With r2SCAN+rVV10, we obtain for a short-circuited Mo(110)/ZrO2(001)/Mo(110) capacitor with a polar Pca2_1 film (8 cation planes thick, bcc Mo strained to fit the film, abrupt single-domain model, polarization counted from cubic fluorite, with 1/2 O removed and 1/2 N added for each outermost cation at its top interface, polarized toward the top interface, planes counted from the interface that the polarization points away from) (remark: not checked against measurements) an out-of-plane polar displacement of cations relative to anions in cation layer 2 of 0.23 Å, an out-of-plane polar displacement of cations relative to anions in cation layer 3 of 0.25 Å, an out-of-plane polar displacement of cations relative to anions in cation layer 4 of 0.25 Å, an out-of-plane polar displacement of cations relative to anions in cation layer 5 of 0.25 Å, an out-of-plane polar displacement of cations relative to anions in cation layer 6 of 0.25 Å and an out-of-plane polar displacement of cations relative to anions in cation layer 7 of 0.25 Å.
Calculations on a short-circuited RuO2(100)/Hf0.5Zr0.5O2(001)/RuO2(100) capacitor with a polar Pca2_1 film and O-terminated electrodes (8 cation planes thick, ordered alloy, rutile RuO2 strained to fit the film, abrupt single-domain model, polarization counted from cubic fluorite, with 1/2 O added for each outermost cation at its top interface, polarized toward the top interface, planes counted from the interface that the polarization points away from) with r2SCAN+rVV10 (remark: not checked against measurements) yield an out-of-plane polar displacement of cations relative to anions in cation layer 2 of 0.28 Å, an out-of-plane polar displacement of cations relative to anions in cation layer 3 of 0.30 Å, an out-of-plane polar displacement of cations relative to anions in cation layer 4 of 0.31 Å, an out-of-plane polar displacement of cations relative to anions in cation layer 5 of 0.31 Å, an out-of-plane polar displacement of cations relative to anions in cation layer 6 of 0.33 Å and an out-of-plane polar displacement of cations relative to anions in cation layer 7 of 0.32 Å.
With r2SCAN+rVV10, we obtain for a short-circuited TiN(111)/Hf0.5Zr0.5O2(001)/TiN(111) capacitor with a polar Pca2_1 film and N-terminated electrodes (4 cation planes thick, ordered alloy, rock-salt TiN strained to fit the film, abrupt single-domain model, polarization counted from cubic fluorite, polarity named as it started, planes counted from the interface that the polarization points away from) (remark: not checked against measurements; the film didn't stay uniform, so its phase and any polarization are only the starting ones; an electrode reconstructed) an out-of-plane polar displacement of cations relative to anions in cation layer 2 of 0.42 Å and an out-of-plane polar displacement of cations relative to anions in cation layer 3 of 0.43 Å.